Computed values

According to r2SCAN meta-GGA, Li3AlW2O9 [P3c1] has a ΔEf of -2.5 eV per atom.